Simulation summary

r²SCAN+U predicts that CoAgK2F6 (space group C2/m, #12) has a calculated density of 3.97 g/cm3. PBE predicts that AlB3O6 (space group P63/mmc) has a calculated density of 2.20 g/cm3, a decomposition energy (negative if stable) of 39 meV per atom and a cohesive energy Ec of 6.59 eV atom⁻¹. r2SCAN predicts that La7Se8 (space group Fm-3m) has a calculated density of 5.88 g/cm3, a decomposition energy (negative if stable) of 14 meV per atom, a cohesive energy Ec of 5.46 eV atom⁻¹ and a DOS(EF) of 0.47 per eV per atom. r²SCAN+rVV10 predicts that CuTe2Br (space group P21/c) has a calculated density of 5.74 g/cm3 and a cohesive energy Ec of 2.89 eV atom⁻¹. r2SCAN predicts that Cs2Cr3S4 (space group Cm) has a calculated density of 3.71 g/cm3, a decomposition energy (negative if stable) of -20 meV per atom and a cohesive energy Ec of 3.74 eV atom⁻¹. r²SCAN+U gives VCr2O6 (space group Cm, #8) a calculated density of 4.77 g/cm3, a decomposition energy (negative if stable) of 34 meV per atom and a DOS(EF) of 0.15 per eV per atom. r2SCAN gives CuReO4 (space group C2) a calculated density of 3.64 g/cm3, a decomposition energy (negative if stable) of 39 meV per atom and a cohesive energy Ec of 5.20 eV atom⁻¹. As measured, CuReO4 (phase not stated) has a density of 5.7 g/cm³. r2SCAN gives CuBiF6 (space group C2/m, #12) a calculated density of 6.19 g/cm3, a decomposition energy (negative if stable) of 75 meV per atom and a cohesive energy Ec of 3.49 eV atom⁻¹.